DFT results

| Compound | Space group | System | Functional | Remark | Result | expt. |
|---|---|---|---|---|---|---|
| 3R-moly disulfide | No. 160 | nanosheet, 3-layer-thick film | HSE06@PBE | doubtful | CBM depth below vacuum 3.83 eV | MoS2 (P63/mmc): electron affinity 4 eV |
| CaPbTe2 | P4/mmm | neutral H interstitial, 32-atom cell, from the pure elements | AM05 | doubtful: it includes the strain energy of another functional's geometry | formation enthalpy 1.29 eV | - |